First-principles data

Rb2KInF6 in Fm-3m | PBEsol | mean electron mass 0.54 m_e
titania in I4₁/amd, on the lattice of HfO2 | PBEsol | mean electron mass 0.74 m_e; vs expt.: unstrained TiO2 (anatase, I41/amd): electron mass 1 m_e (single crystal)
Ag₃Na₃Se₄Tl₂ in Cm | r2SCAN (remark: doubtful) | mean electron mass 0.56 m_e
Mo2SeS3, sheet, +1.2% uniaxial strain along a shortest lattice vector | LDA | mean electron mass 0.48 m_e
ordered Ge₀.₅Si₂.₅N₄ in R3̄m, at 6 GPa | AM05 | mean electron mass 0.33 m_e
ilmenite-type MnNiO3 in R-3, -0.8% biaxial strain in the (11-20) plane | PBEsol (remark: doubtful) | mean electron mass 2.71 m_e
ordered ZnSe₀.₅Te₀.₅ in Pm, -1.5% biaxial strain in the (001) plane | PBEsol | mean electron mass 0.09 m_e
ordered Ge₀.₃₁₂₅Si₀.₆₈₇₅ in Pm, -0.5% biaxial strain in the (001) plane | GLLB-SC | mean electron mass 0.27 m_e
ordered CaTi₀.₅Zr₀.₅O₃ in P4/mmm, at 8 GPa | r2SCAN | mean electron mass 0.61 m_e
AsBInSb in R3m | LAK (remark: doubtful: the gap is so narrow that the bands may be inverted) | mean electron mass 0.05 m_e
HfPtS2Se2 in Pm, +4.5% shear strain between [010] and [100] | PBE+D3(BJ) | mean electron mass 0.51 m_e
ordered BaZr₀.₅Ti₀.₅O₃ in Pmm2, -0.75% biaxial strain in the (001) plane | AM05 | mean electron mass 0.67 m_e